First-principles data

Compound & Case & Method & Remark & log₁₀ of the forward rate constant k$_f$ (s⁻¹) at 200 °C & log₁₀ of the forward rate constant k$_f$ (s⁻¹) at 300 °C & log₁₀ of the forward rate constant k$_f$ (s⁻¹) at 400 °C & log₁₀(k_−1/s⁻¹), reverse step, per site with θ = 1 for each reacting adsorbate, T = 300 °C \\
\hline
surface step CpRh(cod)* → CpRh(cyclo[CCH$_2$CH$_2$CHCHCH$_2$CH$_2$CH])* + H* on the Rh(211) surface & cod: 1,5-cyclooctadiene & harmonic transition-state theory on rev-vdW-DF2 & this method missed its lab check on barriers; an adsorbate's ring lies on the surface, and has nearly left its metal & 10.4 & 10.9 & 11.2 & -4.1 \\